DFT results

When the AuMoV₂(110) surface in P4/mmm (11.0 Å slab) is calculated with WC, the calculated VBM–CBM gap is 0.00 eV. When BeAg2SiTeSe3 in P1 is calculated with r²SCAN, the calculated VBM–CBM gap is 1.70 eV.